Calculated properties

RPBE on r2SCAN geometries run on beryllium in place of an titanium atom in amorphous Ti47N33O20, averaged over the different sites (remark: not checked against measurements; a learned potential made the glass; only 2 sites gave a value; sites were chosen for an easy hop of the host's atom) finished: barrier to hop into a neighbouring Ti vacancy = 0.58 eV
LAK on r2SCAN geometries run on amorphous ternary oxide containing gallium and zinc in a mole ratio of 1 to 2, Zn atom (bonded to 4 O; 3.67 Å from the defect) at an O vacancy holding one H (charge +1; as H on metal; the missing O was bonded to 1 Ga and 3 Zn; nearest metals Ga at 1.7 Å, Zn at 2.2 Å, Zn at 2.3 Å, Zn at 2.6 Å and Zn at 3.4 Å) (remark: such values missed their lab check; a learned potential made the glass) finished: quadrupole coupling C_Q of ⁶⁷Zn = -11.4 MHz
r2SCAN+rVV10//rev-vdW-DF2 run on the reaction Zr(CH3O)(MeCp)* → Zr(CH3O)* + (MeCp)* on Si-terminated ZrSi2(021) (axes c < a < b) (remark: this method puts whole depositions too far uphill) finished: reaction energy (each species adsorbed separately) = 1.15 eV
HSE06 on r2SCAN geometries run on amorphous multicomponent oxide with In, Ga and Zn cations in a mole ratio of 3:2:1, O atom (bonded to 4 In; 2.73 Å from the defect) at an O vacancy (charge +2; the missing O was bonded to 4 In; nearest metals In at 2.2 Å, In at 2.4 Å, In at 2.5 Å, In at 2.5 Å and In at 3.0 Å) (remark: such values missed their lab check; a learned potential made the glass) finished: quadrupole coupling C_Q of ¹⁷O = 3.86 MHz
HSE06-D3(BJ)//r2SCAN+rVV10 run on ScF3(100) at its fivefold site, ligand transfer F* + SiBr4 → Br* + SiFBr3, which hands Br to a top Sc atom (originally bonded to 5 F), A = 1.62 nm² per surface cell (remark: not checked against measurements) finished: energy of the most strongly bound state found (relative to the separated reactants) = -1.33 eV, reaction energy (from the most strongly bound state found to the separated products) = 0.85 eV
RPBE//rev-vdW-DF2 run on surface step Si3H8* + Cl* → SiH3SiH2SiH2* + HCl* on the Si-terminated (112) surface of tetragonal MoSi2 with 8.1 pre-adsorbed Cl per nm², lateral cell area: 1.24 nm² (remark: the surface itself rearranges; the layer has a lower arrangement that the search missed; the barrier may be too high, as the path starts above the reactants' lowest state; the layer rearranges into a higher form than its reference, and a lower one may exist; may include a further rebuilding of the surface) finished: activation barrier from the separately adsorbed reactants = 2.63 eV
r2SCAN+rVV10 run on threefold-coordinated Si atom with one dangling bond and three C neighbours, near the interface between SiO2 and 4H-SiC(1-100), 0.2 Å into the 4H-SiC from interface 1, total charge 0, reaction: Si• + HF → Si-F + H (remark: one path at one site in one model; the released atom ends up bonded, not free; not checked against measurements) finished: energy of the initial state relative to the neutral dangling bond alone and HF in the gas = -0.56 eV
r2SCAN+rVV10 run on OH-functionalized amorphous SiO2 at 4.1 OH/nm², etch step (*O)2SiF2 + SF4(g) → (*O)SiF3 + *OSF3 (SF4 breaking the Si-O back bond; once the site has reacted with 1 HF), at the Si atom initially bonded to two F (1.57, 1.58 Å) and two O (1.59, 1.61 Å), 1.61 Å bond cleaved, 1.45 nm² surface cell (remark: one patch of a glass that a learned potential made; one site of one small amorphous model; the surface is metastable, as it has a lower form; charges from the smooth valence density) finished: total Bader charge of the atoms that came from the gas (with the products adsorbed) = -0.31 e
TASK on r2SCAN geometries run on In-site-doped In2O3 (Ia-3) with [Ge]/([Ge] + [In]) = 1.56% (4.8×10²⁰ cm⁻³), r2SCAN cell dimensions of the dopant-free crystal, periodic neutral dopants on 6-coordinate sites with O ligands, local point group -3, spin-orbit effects excluded (remark: the same calculation in HSE06 missed its lab check; another form is close in energy, and other methods may prefer it) finished: calculated change in the band gap on doping (between the host-like band edges) = -0.074 eV
PBEsol ΔSCF on r2SCAN+rVV10 geometries run on Al2O3 (amorphous, 7.2 surface OH per nm²), C atom (in C16H41N4Ta; bonded to 2 H, N and C; one of 6 alike) of reacted Ta(NtBu)(NEt2)3 (turned into C16H41N4Ta (with H2 from the slab, on O)), surface concentration Γ = 0.45 nm⁻² (remark: not checked against measurements; one small patch, and a learned potential made the glass; the surface is metastable, as it has a lower form; other products may be lower) finished: core-level C 1s binding-energy shift (relative to C bonded to 2 H, N and C in gaseous Ta(NtBu)(NEt2)3, a mean over 6 such atoms) = -0.07 eV
transition-state theory with Eckart tunneling on ωB97M-V//ωB97X-D3(BJ) run on exchange reaction AlF3(g) + SiCl(CH3)3(g) → AlClF2(g) + SiF(CH3)3(g) (remark: not checked against measurements; overstated, as the saddle lies below the reactants) finished: log10 of the reaction probability per collision (100 °C, high-pressure limit) = -1.7, log10 of the reaction probability per collision (200 °C, high-pressure limit) = -2.4, log10 of the reaction probability per collision (300 °C, high-pressure limit) = -2.9, log10 of the reaction probability per collision (400 °C, high-pressure limit) = -3.2
LAK on r2SCAN geometries run on amorphous multicomponent oxide with In, Ga and Zn cations in a mole ratio of 10:1:1, H on metal at an O vacancy holding one H (charge +1) (remark: such values missed their lab check, which had only other elements; a learned potential made the glass; some sites aren't minima in HSE06) finished: size of the quadrupole coupling C_Q of ²H (mean over 21 sites) = 0.054 MHz, size of the quadrupole coupling C_Q of ²H (lowest of 21 sites) = 0.025 MHz, size of the quadrupole coupling C_Q of ²H (highest of 21 sites) = 0.069 MHz, scatter (1σ) of the size of the quadrupole coupling C_Q of ²H (over 21 sites) = 0.013 MHz, size of the quadrupole coupling C_Q of ²H (mean over the 13 sites where it's bonded to 2 In) = 0.053 MHz, size of the quadrupole coupling C_Q of ²H (mean over the 4 sites where it's bonded to 1 In and 1 Ga) = 0.065 MHz